DFT results

[PBEsol] monoclinic FePd2Ni6 (C2/m, no. 12), (1 0 0) face, 10.2 Å thick: DOS within ~0.2 eV of EF = 1.253 states/eV per atom, electron spin polarization in an energy window around EF = -76.46 %, largest on-site spin moment = 2.884 μ_B
[HISS] ZrTiCu, (110) surface slab, with a thickness of about 9 Å: DOS within ~0.2 eV of EF = 0.972 states/eV per atom
[HISS] WRh3 (Pmmn), (100) surface, 10.8 Å film: DOS within ~0.2 eV of EF = 0.685 states/eV per atom
[PBEsol] tetragonal DyMn2Ge2 (I4/mmm, no. 139), (1 0 0) face, 7.8 Å thick: DOS within ~0.2 eV of EF = 1.791 states/eV per atom, electron spin polarization in an energy window around EF = -69.36 %, largest on-site spin moment = 4.654 μ_B
[LDA] tetragonal TiMo2 (I4/mmm, no. 139), (1 1 0) face, 4.4 Å thick: DOS within ~0.2 eV of EF = 1.649 states/eV per atom
[HSE12s] monoclinic Ca3Zn2Si4 (C2/m, no. 12), (0 1 0) face, 4.1 Å thick: DOS within ~0.2 eV of EF = 0.527 states/eV per atom
[BLYP] tetragonal NbPd (P4/mmm, no. 123), (1 1 0) face, 9.8 Å thick: DOS within ~0.2 eV of EF = 1.004 states/eV per atom
[r2SCAN] rhombohedral Sc4Pt2Ag (R-3m, no. 166), (0001) face, 22.2 Å thick: DOS within ~0.2 eV of EF = 0.691 states/eV per atom
[PBEsol] Cr2SbTe6 (P-31m), (11-20) surface, 10.5 Å film (remark: not the ground state): DOS within ~0.2 eV of EF = 0.605 states/eV per atom, electron spin polarization in an energy window around EF = 27.20 %, largest on-site spin moment = 2.663 μ_B
[r2SCAN] Cu5Al2Si (I4/mmm), (100) surface, 7.5 Å film (remark: doubtful: the cells may differ in a second way, such as a distortion that only some of them made, so their differences needn't come from the stated change): DOS within ~0.2 eV of EF = 0.263 states/eV per atom
[r2SCAN] RuN2 (Pnnm), (001) surface, 5.3 Å film: DOS within ~0.2 eV of EF = 0.188 states/eV per atom
[r2SCAN] cubic TiNbVIr (F-43m, no. 216), (1 1 0) face, 13.1 Å thick: DOS within ~0.2 eV of EF = 0.804 states/eV per atom
[r2SCAN] ScHf2N3 (P-3m1), (10-10) surface, 13.7 Å film: DOS within ~0.2 eV of EF = 0.298 states/eV per atom
[r2SCAN] orthorhombic LaRhIn2 (Cmcm, no. 63), (0 0 1) face, 15.8 Å thick: DOS within ~0.2 eV of EF = 0.523 states/eV per atom
[r2SCAN] tetragonal U2Pd2Sn (P4/mbm, no. 127), (1 0 0) face, 3.7 Å thick: DOS within ~0.2 eV of EF = 1.082 states/eV per atom, electron spin polarization in an energy window around EF = 45.82 %, largest on-site spin moment = 2.613 μ_B
[r2SCAN+rVV10+SOC] tetragonal TaNbIn (I4mm, no. 107), (1 0 0) face, 8.7 Å thick: DOS within ~0.2 eV of EF = 1.038 states/eV per atom